Crystal & Case & Functional & Remark & Result \\
\hline
SiO2(101) (α-cristobalite, 4.9 single silanols/nm²) & band of the O-H stretch of weakly hydrogen-bonded OH bonded to Mo and Si (one mode per cell) at the reacting site after the step O-MoOCl3* + H → O-MoOCl2* + HCl (earlier: MoOCl4 binds at O-H and loses Cl as HCl), 1.6 nm² supercell & PBEsol & the product may have lower forms & mean bond distance of the stretching bonds 0.989 Å \\
amorphous InGaZnO4 with 6.9 OH/nm² & band of the Zn-O stretch of O bonded to two Ga and two Zn (mixed with the Zn-C stretch of CH2 bonded to C and Zn; one mode per cell) at the reacting site before the step O-H* + O-ZnEt* → (O)2Zn* + C2H6 (earlier: ZnEt2 binds at O-H and loses Et as C2H6), 1.2 nm² supercell & rev-vdW-DF2 & one small patch, and a learned potential made the glass & mean bond distance of the stretching bonds 1.939 Å \\
(2×1)-reconstructed Si(100) surface with each dimer atom capped by a single H & band of the antisymmetric N-C stretch of CH3 bonded to N (mixed with the rock of CH3 bonded to N; one mode per cell) at the reacting site after the step Si-H* + Mo(NtBu)2(NMe2)2 → Si-Mo(NtBu)2(NMe2)* + HNMe2, 1.2 nm² supercell & rev-vdW-DF2 & the product may have lower forms & mean bond distance of the stretching bonds 1.460 Å \\
β-Si3N4(0001) with surface densities of 6.0 nm⁻² for NH2 and 6.0 nm⁻² for NH & band of the N-H stretch of hydrogen-bonded NH bonded to two Si (the lower in wavenumber of 2 such; one mode per cell) at the reacting site after the step N-H* + SiCl4 → N-SiCl3* + HCl, 1.5 nm² supercell & r²SCAN+rVV10 & the product may have lower forms & mean bond distance of the stretching bonds 1.042 Å; Cartesian interatomic force constant along the bond 29.7 eV/Å²; H···N hydrogen-bond length 1.78 Å \\